[Tersoff (force field)] SiC in P3m1, (11-20) surface, 4.6 Å film: E_surf = 2.34 J m-2; vs observed: SiC (hexagonal, P63mc): mean surface energy = 3 J/m²
[rev-vdW-DF2] orthorhombic ordered InTe0.5S0.5 in Pmn21, (100) surface plane, d_slab = 4.2 Å (remark: doubtful: it includes the strain energy of another functional's geometry): E_surf = 0.22 J m-2
[GGA-PBE] rock-salt columbium carbide in Fm-3m, (001) surface plane, d_slab = 8.9 Å (remark: doubtful: it includes the strain energy of another functional's geometry): E_surf = 1.39 J m-2; vs observed: NbC (Fm-3m): mean surface energy = 2.35 J/m²
[SevenNet-l3i5 (machine-learned potential)] trigonal Mg2PCl in P3m1, (11-20) surface plane, d_slab = 7.9 Å: E_surf = 0.52 J m-2
[WC] Ti2Ag in I4/mmm, (001) surface, 18.1 Å film (remark: doubtful: it includes the strain energy of another functional's geometry): E_surf = 3.10 J m-2
[GGA-PBEsol] fergusonite YNbO4 in C2/c, (010) surface, 10.9 Å film: E_surf = 1.30 J m-2
[WC] rhombohedral NbLiS3 in R3c, (11-20) surface plane, d_slab = 12.6 Å (remark: doubtful: it includes the strain energy of another functional's geometry): E_surf = 0.39 J m-2
[r2SCAN+rVV10] tetragonal BiNa in P4/mmm, (101) surface plane, d_slab = 11.3 Å (remark: doubtful: it includes the strain energy of another functional's geometry): E_surf = 0.43 J m-2
[PET-OMat-S (machine-learned potential)] cuprite red copper oxide, (111) surface plane, d_slab = 9.7 Å: E_surf = 0.81 J m-2
[GGA-PBE] orthorhombic AlIn2As2Sb in Imm2, (100) surface plane, d_slab = 4.4 Å: E_surf = 0.38 J m-2
[r2SCAN meta-GGA] β-SrSi2 in I41/amd, (110) surface, 7.9 Å film (remark: doubtful: it includes the strain energy of another functional's geometry): E_surf = 0.73 J m-2
[PBE+D3] orthorhombic BGaAlP3 in Imm2, (010) surface plane, d_slab = 3.6 Å (remark: doubtful: it includes the strain energy of another functional's geometry): E_surf = 0.81 J m-2